| compound | symmetry | case | theory | computed minimum vertical band gap [eV] |
|---|---|---|---|---|
| trigonal InAlSb2 | P3m1 | (11-20)-oriented surface, film 11.2 angstroms in thickness | DFT (LDA) | 1.105 |